With LDA on r²SCAN+rVV10 geometries, we obtain for an isolated MgO(100) slab of 7 cation planes built from the B1 (Fm-3m) phase (3×3 cell, bare, doped with 1 Be for Mg per 79 Å² cell, dopants in the second cation layer) (remark: the same calculation in r2SCAN+rVV10 missed its lab check) an energy change on moving Be from the film's middle to the site, negative if favorable of -0.105 eV per Be.